DFT results

Compound  Case  Theory  Remark  ²⁹Si isotropic hf coupling (A$_{xx}$ + A$_{yy}$ + A$_{zz}$)/3 [MHz]  Anisotropic ²⁹Si hyperfine constant b (A∥ = a + 2b) [MHz]
Si (silicon)  As–vacancy pair (E center), charge 0, spin 1/2, about Cs symmetry, nucleus: Si with 4 Si at 2.36 Å, 5.92 Å from the atom with the most spin, mean of 2 alike  hybrid DFT (HSE06)  the isotropic part lacks core polarization  -11.4  -1.92